a-In-Ga-O (cation ratio In:Ga = 1:2), O atom (bonded to 1 In and 2 Ga at 1.84 to 2.21 Å), quenched sample no. 5, free of defects by r2SCAN with semicore states (remark: such values missed their lab check; a learned potential made the glass) => ¹⁷O quadrupolar coupling constant C_Q 6.15 MHz